DFT results

## Hg1 Se2 Te4 Zn5 [P3m1, no. 156]
Stillinger-Weber (force field) results
G_VRH: 23.85 GPa
VRH-averaged elastic modulus E: 63.45 GPa
elastic constant C11: 93.74 GPa
elastic constant C12: 47.98 GPa
elastic constant C13: 43.59 GPa
elastic constant C33: 101.9 GPa

## ordered Sn₀.₅Ge₀.₅ [P3m1, no. 156]
DFT (PBE) results
G_VRH: 24.84 GPa
VRH-averaged elastic modulus E: 62.87 GPa
elastic constant C11: 76.60 GPa
elastic constant C12: 29.78 GPa
elastic constant C13: 24.52 GPa
elastic constant C33: 92.50 GPa

## Al2 Cu1 Ru1 [P4/mmm, no. 123]
PET-OMat-S (machine-learned potential) results
G_VRH: 86.49 GPa
VRH-averaged elastic modulus E: 218.5 GPa
elastic constant C11: 244.8 GPa
elastic constant C12: 115.1 GPa
elastic constant C13: 103.6 GPa
elastic constant C33: 250.3 GPa

## O12 Sb5 Y1 [R3̄m, no. 166]
MACE-MPA-0 (machine-learned potential) results
G_VRH: 50.68 GPa
VRH-averaged elastic modulus E: 128.9 GPa
elastic constant C11: 194.7 GPa
elastic constant C12: 60.33 GPa
elastic constant C13: 50.98 GPa
elastic constant C33: 143.2 GPa

## In2 N5 Sc2 Y1 [R3m, no. 160]
PET-OMat-S (machine-learned potential) results
G_VRH: 104.5 GPa
VRH-averaged elastic modulus E: 260.1 GPa
elastic constant C11: 328.0 GPa
elastic constant C12: 99.97 GPa
elastic constant C13: 84.17 GPa
elastic constant C33: 330.3 GPa

## Bi12 La1 Os4 [Im3̄, no. 204]
PET-MAD-S 1.6 (machine-learned potential) results
G_VRH: 42.16 GPa
VRH-averaged elastic modulus E: 107.9 GPa
elastic constant C11: 169.8 GPa
elastic constant C12: 37.80 GPa
elastic constant C44: 30.98 GPa
Poisson's ratio (Hill): 0.280

## CdGe2Br6 [P-3m1]
DFT (LDA) results
G_VRH: 11.22 GPa
VRH-averaged elastic modulus E: 29.08 GPa
elastic constant C11: 51.89 GPa
elastic constant C12: 18.23 GPa
elastic constant C13: 13.70 GPa

## Mg4ZrSnO8 [F-43m]
MACE-MPA-0 (machine-learned potential) results
G_VRH: 59.91 GPa
VRH-averaged elastic modulus E: 156.7 GPa
elastic constant C11: 188.6 GPa
elastic constant C12: 109.2 GPa
elastic constant C44: 78.90 GPa
Poisson's ratio (Hill): 0.307